DFT results

HSE06 run on Sc2SbS [C2/m, monoclinic] finished: theoretical bandgap = 0.0 eV
PET-OMat-S (machine-learned potential) run on In4GaN2Sb3 [R3m, rhombohedral] (remark: without LO-TO splitting) finished: highest-frequency Γ mode without LO–TO splitting = 514 cm-1
LDA run on LiYPtSi [F-43m, cubic] finished: heat of formation = -0.9 eV atom⁻¹
r2SCAN run on Pb2CdSn2S5 [R-3m, rhombohedral], +1.5% (0001) biaxial strain finished: strain-induced change in total energy = 3.097 meV/atom, half-trace of the in-plane stress tensor (compression negative) = 1.335 GPa